Calculated properties

Within r²SCAN shifted to the HSE06 gap, Tl₄Pa₃NpO₁₂ in Im-3m, no. 229 is found to have a n_∞ of 2.19, a clamped-ion dielectric permittivity ε(∞) of 4.81, an optical constant n at 589 nm of 2.25, an Abbe number V_d of 31, an E_onset (direct absorption, α = 1/μm) of 4.41 eV and a theoretical absorption threshold measured from the band-gap energy of 1.24 eV.
TlPbNdBr₆ in P-31c, no. 163 was studied in r²SCAN+rVV10 shifted to the HSE06 gap, where its n_∞ equals 2.00, its clamped-ion dielectric permittivity ε(∞) equals 3.99, its optical constant n at 589 nm equals 2.08, its long-wavelength Δn equals 0.045, its birefringence (λ = 589 nm) equals 0.052 and its Abbe number V_d equals 18.
Within r²SCAN+rVV10 shifted to the HSE06 gap, Zn4MnTe5 in I-4 is found to have a n_∞ of 2.69, a clamped-ion dielectric permittivity ε(∞) of 7.26, an optical constant n at 589 nm of 2.97, a long-wavelength Δn of 0.001, a birefringence (λ = 589 nm) of 0.002 and an E_onset (direct absorption, α = 1/μm) of 2.57 eV.
Within r²SCAN+rVV10 shifted to the HSE06 gap, Tl₂MgCdBr₆ in R-3, no. 148 is found to have a n_∞ of 2.05, a clamped-ion dielectric permittivity ε(∞) of 4.22, an optical constant n at 589 nm of 2.12, a long-wavelength Δn of 0.039, a birefringence (λ = 589 nm) of 0.043 and an Abbe number V_d of 20.